Within r²SCAN on HSE06 geometries, substitutional Ag in diamond cubic Si in Fd-3m, No. 227 (charge -2, spin 1/2, about C1 symmetry, nucleus: Ag with 4 Si at 2.40 to 2.44 Å, part of the defect, 2.44 Å from the atom with the most spin) is found to have a net spin on the atom (in its Voronoi cell) of 0.160 electrons.